Computed values

We ran DFT (r2SCAN) on an extra Cs atom in organosilicate glass (SiCOH) whose bridges are one-quarter CH2 (charge state q = +1, electron chemical potential at midgap, average over the cells' most stable sites) (remark: not checked against measurements; the glass is a bond-switching model) and found that its solution energy referenced to bulk Cs is -1.80 eV and its formation energy with μ_Cs set to the energy of an isolated Cs atom is -2.48 eV. When the gas-phase reaction IrH2F2⁻ → IrH2F + F⁻ is calculated with ωB97M-V//ωB97X-D3(BJ) (remark: not checked against measurements), the D(0 K) is 3.16 eV. When interstitial O in HfZrO4 (Pc) (polar orthorhombic phase, Hf and Zr in alternate (001) planes, charge -2, atom: Zr with 8 O at 2.04 to 2.62 Å, 2.1 Å from the defect) is calculated with PBEsol ΔSCF on r2SCAN geometries (remark: such values missed their lab check, which had only other elements), the Zr 3d core-level shift (CLS) referenced to the ideal bulk crystal is -0.32 eV. We ran r2SCAN+rVV10 + transition-state theory with a kT/h prefactor on a Si dangling bond back-bonded to three O atoms near the interface of SiO2 on the polar (0001) and (000-1) faces of 4H-SiC (4.6 Å into the amorphous SiO2 from interface 1, the Si face, (0001), of 4H-SiC against SiO2, total charge 0, reaction: Si• + H2 → Si-H + H) (remark: one path at one site in one model; the same calculation in HSE06 missed its lab check) and found that its common logarithm of the forward rate coefficient in s⁻¹, with zero-point correction, at 125 °C is 8.6 and its common logarithm of the forward rate coefficient in s⁻¹, with zero-point correction, at 400 °C is 10.6. We ran rev-vdW-DF2 on the decomposition of adsorbed RuF to Ru and F adatoms on Ru(0001) precovered with 5.9 × 10¹⁴ I atoms/cm² (1.02 nm² surface supercell) (remark: the barrier may be too high, as the path starts above the reactants' lowest state) and found that its breaking Ru-F bond distance at the TS is 2.67 Å, its magnitude of the TS imaginary frequency with the slab atoms held fixed is 97 cm⁻¹, its q_ads(TS), net Bader charge is -0.48 e and its zero-point energy correction to the forward activation energy is -0.02 eV. We ran r2SCAN+rVV10 on dicobalt hexacarbonyl tert-butylacetylene adsorbed on bare RuAl(110) (molecular adsorbate, areal density 1.00 nm⁻²) (remark: at best metastable, as a reacted form is lower in r2SCAN+rVV10) and found that its net atoms-in-molecules (Bader) charge on the adsorbate is -2.31 e and its change in work function on adsorption (ΔΦ) is -0.08 eV. When CH2CCHCCH2(ads) → CH2CCHCCH(ads) + H(ads) on the Mo(111) surface is calculated with optB88-vdW//rev-vdW-DF2 (remark: not checked against measurements), the ΔEr (each adsorbed species calculated separately) is -0.21 eV. When an isolated pair of neutral Tl and Bi atoms (lowest electronic state found, head-on collision, by centre-of-mass energy) is calculated with scalar-relativistic Hartree-Fock (remark: not checked against measurements; lacks spin-orbit coupling, which matters here), the distance of closest approach r0 at E = 1 eV is 2.459 Å, the distance of closest approach r0 at E = 3 eV is 2.230 Å, the distance of closest approach r0 at E = 10 eV is 1.933 Å, the distance of closest approach r0 at E = 30 eV is 1.644 Å and the distance of closest approach r0 at E = 100 eV is 1.348 Å. We ran RPBE + transition-state theory with r2SCAN vibrations on ScAl (Pm-3m) (0.2 at.% excess Al) (remark: the same calculation in r2SCAN missed its lab check on diffusion in compounds; a lower path may exist) and found that its activation energy for net-transport (non-tracer) diffusion of whole formula units at 300 °C is 1.28 eV, its log10 of the mass-transport (not tracer) diffusion coefficient of whole formula units in cm²/s at 100 °C is -23.6, its log10 of the mass-transport (not tracer) diffusion coefficient of whole formula units in cm²/s at 300 °C is -17.4 and its log10 of the mass-transport (not tracer) diffusion coefficient of whole formula units in cm²/s at 400 °C is -15.8. We ran r2SCAN+rVV10 on polar orthorhombic (Pca21) HfO2 with Dy on 6.25% of the cation sites and compensating vacancies on 1.56% of the O sites (stress-free, single Hf30Dy2O63 special quasirandom structure, lowest-barrier path found without constraints for polarization reversal in 32 formula units) (remark: 4f levels left out) and found that its V‡ per cation site is 33.20 Å^3 and its computed Eg (at the transition state) is 3.93 eV. We ran B2GP-PLYP-D3(BJ)//ωB97X-D3(BJ) on gaseous Sn(iPr)(NMe2)2 (name: bis(dimethylamido)(isopropyl)tin) (remark: not checked against measurements; spin-contaminated) and found that its IE_v is 6.60 eV. When gold replacing silicon in quartz (silica) (P3_221) (charge -1, atom: Au with 4 O at 1.94 to 1.96 Å, part of the defect) is calculated with DFT (r2SCAN), the ground-state partial charge on gold from Bader analysis is 1.26 e.